Task: estimate the rev-vdW-DF2 result for CH2CHC adsorbed on Ru(10-11).
Answer: q_Bader(ads) -0.73 e, Δφ on adsorption at 0.93 nm² per adsorbate -0.51 eV and wavenumber of the stiffest harmonic adsorbate mode 3022 cm^-1